{"compound": "GaInS₂", "system": "2D sheet, bilayer, 180° twist, S on top of S", "method": "DFT-HSE06", "calculated smallest direct gap [eV]": 2.634}